ωB97M-V//r²SCAN+rVV10 run on GaF3(01-12) carrying one additional GaF3 formula unit, ligand transfer F* + SiCl4 → Cl* + SiFCl3, which hands Cl to the added Ga atom (originally bonded to 6 F), 2.01 nm² cell (remark: r2SCAN+rVV10 missed its lab check on barriers; includes a rearrangement after desorption; the barrier may be largely the molecule's release from another site) finished: overall barrier (largest rise from any state to a later one, desorption included) = 0.71 eV